DFT results

Crystal, System, Method, Remark, Result
amorphous Ga-Zn-O with Ga:Zn = 1:2, "Ga atom (neighbours O at 1.89, 1.96, 1.98 and 2.08 Å; H at 1.63 Å; nearest metal Ga at 2.96 Å; 1.63 Å from the defect) at an O vacancy with one H 3.9 Å away (charge -1; as H on metal; the missing O was bonded to 1 Ga and 3 Zn; the metals nearest to the vacant site are Zn at 1.5 Å, Zn at 1.6 Å, Zn at 1.8 Å, Zn at 2.0 Å and Zn at 3.3 Å)", LAK on r2SCAN geometries, "such values missed their lab check; a learned potential made the glass; metals trap two of the electrons, and in HSE06 such forms are almost never as stable as charge +1", quadrupole interaction constant C_Q of the ⁷¹Ga nucleus -26.0 MHz; asymmetry ηQ of the quadrupole coupling tensor 0.61
amorphous In-Ga-O with In:Ga = 1:2, "Ga atom (bonded to 5 O; 3.14 Å from the defect) at an O vacancy holding two H (charge 0; as two H on metals; the missing O was bonded to 2 Ga; nearest metals Ga at 1.7 Å, Ga at 1.9 Å, Ga at 2.6 Å, In at 3.4 Å and In at 3.5 Å)", HSE06 on r2SCAN geometries, such values missed their lab check; a learned potential made the glass; includes a lasting rearrangement of the glass, quadrupole interaction constant C_Q of the ⁷¹Ga nucleus -21.1 MHz
amorphous Ga-Zn-O with Ga:Zn = 5:1, "Ga atom (neighbours O at 1.84, 1.84 and 1.88 Å; H at 1.55 Å; nearest metal Zn at 3.01 Å; 1.55 Å from the defect) at an O vacancy with one H 3.9 Å away (charge -1; as H on metal; the missing O was bonded to 2 Ga and 2 Zn; the metals nearest to the vacant site are Ga at 1.4 Å, Ga at 1.7 Å, Ga at 2.1 Å, Ga at 3.0 Å and Ga at 3.6 Å)", LAK on r2SCAN geometries, "such values missed their lab check; a learned potential made the glass; metals trap two of the electrons; the sign means little, as η is near 1", quadrupole interaction constant C_Q of the ⁷¹Ga nucleus 20.4 MHz; asymmetry ηQ of the quadrupole coupling tensor 0.91
amorphous In-Ga oxide (In:Ga = 1:5), "Ga atom (neighbours O at 1.81, 1.83, 1.83 and 1.88 Å; nearest metal Ga at 2.99 Å; 2.67 Å from the defect) at interstitial H (charge +1; as a hydroxyl; nearest metals Ga at 2.4 Å, Ga at 2.5 Å, Ga at 2.7 Å, Ga at 2.7 Å and In at 3.5 Å)", r2SCAN meta-GGA, such values missed their lab check; a learned potential made the glass; includes a lasting rearrangement of the glass, quadrupole interaction constant C_Q of the ⁷¹Ga nucleus 10.7 MHz; asymmetry ηQ of the quadrupole coupling tensor 0.86
"amorphous multicomponent oxide with In, Ga and Zn cations in a mole ratio of 1:4:1", "Ga atom (bonded to 4 O; 3.09 Å from the defect) at an O vacancy holding one H (charge +1; as H on metal; the missing O was bonded to 1 In, 1 Ga and 2 Zn; nearest metals Zn at 1.9 Å, Zn at 1.9 Å, In at 2.2 Å, Ga at 2.5 Å and Ga at 3.6 Å)", LAK on r2SCAN geometries, such values missed their lab check; a learned potential made the glass, quadrupole interaction constant C_Q of the ⁷¹Ga nucleus 11.7 MHz
Ga2O3 with an amorphous structure, "Ga atom (bonded to 6 O; 4.00 Å from the defect) at an O vacancy holding one H (charge -1; as H on metal; the missing O was bonded to 3 Ga; nearest metals Ga at 1.7 Å, Ga at 1.7 Å, Ga at 2.0 Å, Ga at 3.3 Å and Ga at 3.3 Å)", LAK on r2SCAN geometries, such values missed their lab check; a learned potential made the glass; metals trap two of the electrons, quadrupole interaction constant C_Q of the ⁷¹Ga nucleus 20.1 MHz
"amorphous multicomponent oxide with In, Ga and Zn cations in a mole ratio of 3:2:1", "Ga atom (bonded to 4 O; 2.70 Å from the defect) at interstitial H (charge -1; as a hydroxyl; nearest metals Ga at 2.3 Å, Zn at 2.6 Å, In at 2.7 Å, Ga at 2.7 Å and Ga at 3.0 Å)", HSE06 on r2SCAN geometries, "such values missed their lab check; a learned potential made the glass; it may ionize in a larger cell; metals trap two of the electrons, and in HSE06 such forms are almost never as stable as charge +1; the sign means little, as η is near 1", quadrupole interaction constant C_Q of the ⁷¹Ga nucleus 14.6 MHz
amorphous Ga-Zn oxide (Ga:Zn = 2:1), "Ga atom (bonded to 5 O; 3.46 Å from the defect) at an O vacancy (charge +2; the missing O was bonded to 2 Ga and 1 Zn; nearest metals Ga at 1.9 Å, Ga at 2.1 Å, Zn at 2.5 Å, Ga at 3.4 Å and Ga at 3.5 Å)", LAK on r2SCAN geometries, such values missed their lab check; a learned potential made the glass, quadrupole interaction constant C_Q of the ⁷¹Ga nucleus 7.2 MHz
"amorphous multicomponent oxide with In, Ga and Zn cations in a mole ratio of 1:2:1", "Ga atom (bonded to 4 O; 3.59 Å from the defect) at an O vacancy (charge 0; the missing O was bonded to 1 In and 2 Ga; nearest metals Ga at 1.4 Å, Ga at 1.5 Å, In at 3.3 Å, In at 3.4 Å and Ga at 3.5 Å)", HSE06 on r2SCAN geometries, such values missed their lab check; a learned potential made the glass; includes a lasting rearrangement of the glass, quadrupole interaction constant C_Q of the ⁷¹Ga nucleus 23.3 MHz
amorphous Ga-Zn-O with Ga:Zn = 1:1, "Ga atom (bonded to 4 O; 3.31 Å from the defect) at interstitial H (charge -1; as H on metal; nearest metals Zn at 1.7 Å, Zn at 1.7 Å, Zn at 2.8 Å, Zn at 3.1 Å and Ga at 3.2 Å)", r2SCAN meta-GGA, such values missed their lab check; a learned potential made the glass; usually not the lowest form at this charge, quadrupole interaction constant C_Q of the ⁷¹Ga nucleus -4.5 MHz; asymmetry ηQ of the quadrupole coupling tensor 0.66
"amorphous multicomponent oxide with In, Ga and Zn cations in a mole ratio of 1:3:6", "Ga atom (bonded to 4 O at 1.77 to 1.89 Å), defect-free, quenched sample 6", r2SCAN with semicore states, such values missed their lab check; a learned potential made the glass, quadrupole interaction constant C_Q of the ⁷¹Ga nucleus -21.2 MHz
amorphous In-Ga oxide (In:Ga = 2:1), "Ga atom (bonded to 5 O at 1.89 to 1.98 Å), defect-free, quenched sample 8", r2SCAN with semicore states, such values missed their lab check; a learned potential made the glass, quadrupole interaction constant C_Q of the ⁷¹Ga nucleus -11.7 MHz